Computed values

Task: estimate the rev-vdW-DF2 result for the reaction Zn(C2H5)(acac)* → Zn(acac)* + C2H5* on Rh(111) (acac: acetylacetonate) (remark: this method missed its lab check).
Answer: activation barrier relative to the adsorbed reactant 0.01 eV and ETS relative to the gas-phase reactant -2.35 eV

Task: estimate the r2SCAN+rVV10//rev-vdW-DF2 result for scission of surface-bound CHCO into surface-bound CH and CO on Ru(10-11) (remark: the same calculation in rev-vdW-DF2 missed its lab check).
Answer: activation barrier relative to the adsorbed reactant 0.53 eV

Task: estimate the r2SCAN+rVV10//rev-vdW-DF2 result for the reaction MoCp(CO)2* → MoCp(CO)* + CO* on Mo(111) (remark: the same calculation in rev-vdW-DF2 missed its lab check; the saddle has no imaginary mode on a rigid slab).
Answer: activation barrier relative to the adsorbed reactant 0.33 eV

Task: estimate the RPBE//rev-vdW-DF2 result for the reaction Mo((CH3)3CN)* → Mo(CH3C(CH2)(CH3)N)* + H* on Mo/Si-terminated tetragonal MoSi2(110) (remark: the barrier may be too low, as DFT didn't follow the whole path).
Answer: activation barrier relative to the adsorbed reactant 1.32 eV

Q: What does RPBE//rev-vdW-DF2 give for the reaction Ir(C2H4)(acac)* → Ir(acac)* + C2H4* on Ir(111) (acac: acetylacetonate) (remark: the barrier may be too low, as DFT didn't follow the whole path)?
A: The activation barrier relative to the adsorbed reactant is 0.93 eV.

Task: estimate the r2SCAN+rVV10//rev-vdW-DF2 result for the reaction TaH2(Cp)* → TaH(Cp)* + H* on Si-terminated TaSi2(10-12) (remark: the same calculation in rev-vdW-DF2 missed its lab check; the surface itself rearranges).
Answer: activation barrier relative to the adsorbed reactant 0.17 eV

Task: estimate the rev-vdW-DF2 result for SiH₂OCH(CH₃)₂* decomposition to SiHOCH(CH₃)₂* + H* on the Si termination of C49-TiSi₂(021) in the a < c < b cell setting (remark: this method missed its lab check).
Answer: activation barrier relative to the adsorbed reactant 0.47 eV

Task: estimate the RPBE//rev-vdW-DF2 result for C₂H₄_ads → CH₂CH_ads + H_ads on silicon-terminated NiSi₂(111).
Answer: activation barrier relative to the adsorbed reactant 1.53 eV and ETS relative to the gas-phase reactant 0.96 eV

Task: estimate the rev-vdW-DF2 result for the reaction CH3C(N)NH* → CH3C(N)N* + H* on Co(0001) (remark: this method missed its lab check).
Answer: activation barrier relative to the adsorbed reactant 1.14 eV